Computed values

With RPBE, we obtain for S diffusion along the Σ3 (111)[1-10] symmetric tilt grain boundary in fcc Ir (remark: the same calculation in r2SCAN missed its lab check; the defect probably lies lower away from the boundary) an energy of the S interstitial or interstitialcy above the most stable state of S there of 2.32 eV.
Calculations on Si(OEt)4 adsorbed on bare hexagonal La2O3(0001) (non-dissociative adsorption, θ = 0.83 nm⁻²) with rev-vdW-DF2//r²SCAN+rVV10 (remark: not checked against measurements) yield an adsorption energy (negative if bound) of -2.10 eV.
With rev-vdW-DF2, we obtain for atomic S on the Mo/Si-terminated tetragonal MoSi2(110) surface (lowest-energy site at a coverage of 1.9 S/nm²) (remark: this method missed its lab check on pure metals) an adsorption energy (S taken from gaseous H2S minus H2, negative if exothermic) of -2.10 eV.
With r²SCAN+rVV10, we obtain for the etch step (*O)SiF3 + CF4(g) → *OCF3 + SiF4(g) (CF4 breaking the last Si-O back bond; once the site has reacted with 1 HF) on F-terminated α-quartz SiO2(0001) (9.7 F/nm²) (1.44 nm² surface cell) a change in the cell's outward dipole (at the transition state, from the surface before the step) of 0.17 e Å and a change in the cell's outward dipole (after the step, with any gaseous product gone, from the surface before the step) of 0.02 e Å.